DFT results

Compound & Space group & Method & Remark & Net moment [μB per atom] \\
\hline
triclinic Co2F7 & P1 & r²SCAN+U & the magnetic order is undecided & 0.56 \\